First-principles data

Formula & Case & Theory & Remark & Thermochemical threshold energy at 0 K [eV] \\
\hline
gas-phase dissociative ionization e⁻ + Mg(OH)(hfac) → Mg(hfac) + OH⁺ + 2 e⁻ & hfac: hexafluoroacetylacetonato & B2GP-PLYP-D3(BJ)//ωB97X-D3(BJ) & not checked against measurements & 17.73 \\
MoCl$_5$(N(SiMe3)2) + e⁻ → MoCl$_5$ + [N(SiMe3)2]⁺ (rearranged) + 2 e⁻, gas phase & hmds: bis(trimethylsilyl)amido & ωB97M-V//ωB97X-D3(BJ) & not checked against measurements & 6.90 \\
gas-phase dissociative electron attachment e⁻ + CoCp(SMe2) → Co(SMe2) + Cp⁻ & - & B2GP-PLYP-D3(BJ)//ωB97X-D3(BJ) & not checked against measurements; a ground state's spin is unsure & 2.39 \\
the gas-phase ion-pair formation e⁻ + LaH(iPr)2 → LaH(iPr)⁺ + iPr⁻ + e⁻ & - & B2GP-PLYP-D3(BJ)//ωB97X-D3(BJ) & not checked against measurements & 7.82 \\
gas-phase dissociative ionization e⁻ + BMe3(SMe2) → BMe2(SMe2) + CH3⁺ + 2 e⁻ & - & PBE0-D3(BJ)//ωB97X-D3(BJ) & not checked against measurements & 13.59 \\
gas-phase dissociative ionization e⁻ + Cu(nacnac)(N2) → Cu(N2) + nacnac⁺ (rearranged) + 2 e⁻ & nacnac: N,N'-dimethyl-2,4-pentanediiminato & r2SCAN-D4//ωB97X-D3(BJ) & not checked against measurements; a ligand is only loosely held, with no true bond & 9.15 \\
gas-phase dissociative ionization e⁻ + AsMe2(NiPr2) → AsMe(NiPr2) + CH3⁺ + 2 e⁻ & - & B2GP-PLYP-D3(BJ)//ωB97X-D3(BJ) & not checked against measurements & 12.32 \\
the gas-phase dissociative ionization e⁻ + GeH3(hmds) → GeH3 + hmds⁺ (rearranged) + 2 e⁻ & hmds: bis(trimethylsilyl)amido & r2SCAN-D4//ωB97X-D3(BJ) & not checked against measurements & 9.26 \\
gas-phase dissociative ionization e⁻ + Cr(CO)4(NMe3) → Cr(CO)3(NMe3) + CO⁺ + 2 e⁻ & - & ωB97M-V//ωB97X-D3(BJ) & not checked against measurements & 15.52 \\
gas-phase ion-pair formation e⁻ + ScCl2(OSiMe3) → ScCl2⁺ + OSiMe3⁻ + e⁻ & - & CCSD(T)//ωB97X-D3(BJ) & not checked against measurements & 10.18 \\
gas-phase dissociative electron attachment e⁻ + Ru(vtms)(CO)4 → Ru(vtms)(CO)3⁻ (rearranged) + CO & vtms: vinyltrimethylsilane & PBE0-D3(BJ)//ωB97X-D3(BJ) & not checked against measurements & -0.44 \\
gas-phase dissociative ionization e⁻ + PtCl2(PMe3) → PtCl(PMe3)⁺ + Cl + 2 e⁻ & - & r2SCAN-D4//ωB97X-D3(BJ) & not checked against measurements & 11.04 \\
gas-phase ion-pair formation e⁻ + Rh(iPr-amd)(C2H4) → Rh(C2H4)⁺ + iPr-amd⁻ + e⁻ & iPr-amd: N,N'-diisopropylacetamidinato & PBE0-D3(BJ)//ωB97X-D3(BJ) & not checked against measurements & 8.43 \\
gas-phase dissociative electron attachment e⁻ + Ti(NMe2)3(SMe) → Ti(NMe2)2(SMe) + NMe2⁻ & - & r2SCAN-D4//ωB97X-D3(BJ) & not checked against measurements & 2.97 \\
gas-phase dissociative ionization e⁻ + C2F5CH=CH2 → CF3CF2CHCH⁺ (rearranged) + H + 2 e⁻ & parent molecule: 3,3,4,4,4-pentafluoro-1-butene & CCSD(T)//ωB97X-D3(BJ) & - & 13.31 \\
gas-phase ion-pair formation e⁻ + MoEtCl4 → MoCl4⁻ + C2H5⁺ + e⁻ & - & CCSD(T)//ωB97X-D3(BJ) & not checked against measurements; some of this molecule's thresholds have a large triples correction & 6.33 \\
gas-phase dissociative ionization e⁻ + Pt(OH)(dmap) → Pt(OH) + dmap⁺ (rearranged) + 2 e⁻ & dmap: 1-dimethylamino-2-propoxo & B2GP-PLYP-D3(BJ)//ωB97X-D3(BJ) & not checked against measurements & 8.56 \\
TaCl$_4$(Me-amd) + e⁻ → TaCl$_4$ + Me-amd⁻ (gas-phase DEA) & Me-amd: N,N'-dimethylacetamidinato & PBE0-D3(BJ)//ωB97X-D3(BJ) & not checked against measurements & 2.42 \\
the gas-phase dissociative electron attachment e⁻ + Cu(Me-amd)2 → Cu(Me-amd) + Me-amd⁻ & Me-amd: N,N'-dimethylacetamidinato & PBE0-D3(BJ)//ωB97X-D3(BJ) & not checked against measurements & 1.36 \\
gas-phase ion-pair formation e⁻ + GeH(NMe2)2 → Ge(NMe2)2⁺ + H⁻ + e⁻ & - & CCSD(T)//ωB97X-D3(BJ) & not checked against measurements & 7.99 \\
gas-phase ion-pair formation e⁻ + BMe3(SMe2) → BMe2(SMe2)⁺ + CH3⁻ + e⁻ & - & B2GP-PLYP-D3(BJ)//ωB97X-D3(BJ) & not checked against measurements & 8.59 \\
gas-phase dissociative electron attachment e⁻ + Zr(NCO)(NMe2)3 → Zr(NCO)(NMe2)2⁻ + NMe2 & - & PBE0-D3(BJ)//ωB97X-D3(BJ) & not checked against measurements & 3.35 \\
gas-phase dipolar dissociation e⁻ + Cr(CO)$_4$(PH$_3$) → Cr(CO)$_3$(PH$_3$)⁻ + CO⁺ + e⁻ & - & PBE0-D3(BJ)//ωB97X-D3(BJ) & not checked against measurements & 14.49 \\
gas-phase dissociative ionization e⁻ + Ti(MeCp)H3 → TiH3 + MeCp⁺ + 2 e⁻ & - & B2GP-PLYP-D3(BJ)//ωB97X-D3(BJ) & not checked against measurements; a ground state's spin is unsure & 12.05 \\
gas-phase dissociative ionization e⁻ + BMe2(dmp) → BMe2⁺ + dmp + 2 e⁻ & dmp: 3-dimethylaminopropyl & PBE0-D3(BJ)//ωB97X-D3(BJ) & not checked against measurements & 10.81 \\
gas-phase ion-pair formation e⁻ + Ti(OMe)4(SMe2) → Ti(OMe)3(SMe2)⁺ + OCH3⁻ + e⁻ & - & PBE0-D3(BJ)//ωB97X-D3(BJ) & not checked against measurements & 7.28 \\
gas-phase ion-pair formation e⁻ + VO(OEt)3 → VO(OEt)2⁻ + OEt⁺ (rearranged) + e⁻ & - & r2SCAN-D4//ωB97X-D3(BJ) & not checked against measurements & 9.29 \\
the gas-phase ion-pair formation e⁻ + Sb(tBu)Cl2 → SbCl2⁻ + tBu⁺ + e⁻ & - & B2GP-PLYP-D3(BJ)//ωB97X-D3(BJ) & not checked against measurements; a ground state's spin is unsure & 7.16 \\
gas-phase ion-pair formation e⁻ + BBr3(NHMe2) → BBr3⁻ + HNMe2⁺ + e⁻ & - & B2GP-PLYP-D3(BJ)//ωB97X-D3(BJ) & not checked against measurements & 8.80 \\
the gas-phase ion-pair formation e⁻ + BMe2(NC4H8) → BMe(NC4H8)⁺ + CH3⁻ + e⁻ & ligand: pyrrolidino & ωB97M-V//ωB97X-D3(BJ) & not checked against measurements & 9.78 \\
gas-phase dissociative electron attachment e⁻ + SbH2(NHtBu) → SbH(NHtBu)⁻ + H & - & PBE0-D3(BJ)//ωB97X-D3(BJ) & not checked against measurements & 1.49 \\
gas-phase dissociative electron attachment e⁻ + Mo(PMe3)2 → Mo(PMe3)⁻ (as loosely held pieces) + PMe3 & - & ωB97M-V//ωB97X-D3(BJ) & not checked against measurements & 0.65 \\